With PET-OMat-S (machine-learned potential), we obtain for γ''-NbNi3 (I4/mmm, no. 139) (+2% [001] uniaxial strain, lateral dimensions fixed) (remark: without LO-TO splitting) a top zone-centre optical mode of 226 cm-1.